Computed values

[r²SCAN] Sr2RhSe3F (space group Pca21): ρ_calc = 5.37 g/cc, formation energy ΔEcp relative to the most competing phases = 69 meV atom⁻¹, cohesive energy (E_coh) = 4.54 eV/atom
[r²SCAN] AlCu₃Ti₂ (space group P6₃/mmc, #194), (112̄0) face: work function = 4.33 eV
[r²SCAN] HfMnB4 (space group Pbam): ρ_calc = 8.75 g/cc, formation energy ΔEcp relative to the most competing phases = 35 meV atom⁻¹, cohesive energy (E_coh) = 6.40 eV/atom, electronic density of states at the Fermi level N(EF) = 0.23 per eV per atom
[r²SCAN] C₅Nb₄Ta₂ (space group C2/m, #12): incompressibility = 259 GPa
[diffusion Monte Carlo on cohesion (with LDA's fixed nodes)] tellurium(VI) oxide (TeO₃) (space group R3̄c, #167): diffusion Monte Carlo cohesive energy = 3.25 eV/atom
[r²SCAN] spinel AgCr₄InS₈, (110) face: surface energy γ = 0.87 J/m^2
[r²SCAN] N₄NiTi₃ (space group P2₁/m, #11): ΔHf = -1.40 eV/atom
[r²SCAN] AuNi₂ (space group Immm, #71): mean atomic volume = 12.9 Å^3/atom
[GGA-PBEsol] Ti2MnZnAl4 (space group P4/mmm): incompressibility = 115 GPa
[r²SCAN] NaPb3PmO5 (space group P21/m): ρ_calc = 7.56 g/cc, formation energy ΔEcp relative to the most competing phases = 33 meV atom⁻¹
[r2SCAN+U] copper(II) titanate (CuTiO₃) (space group Cc, #9): computed Eg (direct) = 1.91 eV
[r²SCAN] CaIr₂O₅ (space group P1̄, #2): net magnetization = 0.00 Bohr magnetons per atom
[r2SCAN+U] F₇Ni₂Y (space group P2₁2₁2₁, #19): maximum local moment m_max = 1.75 μB, saturation magnetic polarisation Js = 0.00 T, energy gain of the FM state over the most stable alternative spin configuration = -3 meV per magnetic atom
[r2SCAN+rVV10] AsAuC (space group P2/m, #10): net magnetization = 0.00 Bohr magnetons per atom
[GGA-PBEsol] CoMgPt₂ (space group P4/mmm, #123): incompressibility = 184 GPa
[r2SCAN+rVV10] C₅O₁₄Rh₄ (space group P4/nmm, #129), spin-unpolarized: ρ_calc = 3.92 g/cc, cohesive energy (E_coh) = 5.51 eV/atom
[r2SCAN+rVV10] PtTe₃V₂ (space group R3̄c, #167): mean atomic volume = 22.1 Å^3/atom
[r2SCAN+U] CrMoO₆Ti (space group Cmmm, #65): net magnetization = 0.44 Bohr magnetons per atom
[r2SCAN+rVV10] CoFe₃Zr₂ (space group R3̄m, #166): ΔHf = -0.21 eV/atom
[r²SCAN] Cr₆Pt (space group C2/m, #12): computed bandgap = 0.00 eV
[r²SCAN] NaO₆ReSi (space group C2/c, #15): ΔHf = -2.29 eV/atom
[r²SCAN] ordered Sc₀.₂₅Ga₀.₇₅N (space group Pmn2₁, #31): ρ_calc = 5.61 g/cc, formation energy ΔEcp relative to the most competing phases = 62 meV atom⁻¹, cohesive energy (E_coh) = 4.94 eV/atom
[r2SCAN+rVV10] O₇RuY₂ (space group P1̄, #2): computed Eg (direct) = 0.77 eV
[r²SCAN] KSrTiRuO6 (space group Pmmm), (011) surface: surface energy γ = 1.54 J/m^2